The reaction C2H6ClOSi* + H* → C2H7ClOSi at a full inhibitor layer of dichlorodimethylsilane (bound by SiMe2Cl2 + H* → SiC2H6Cl* + HCl; 3.3 per nm²) on amorphous HfO2 with 6.7 OH per nm² (1.19 nm² cell) was studied in r2SCAN+rVV10 (remark: one patch of a glass that a learned potential made; the saddle may be that of another motion), where its Bader charge of the reacting H atom at the transition state equals 0.60 e.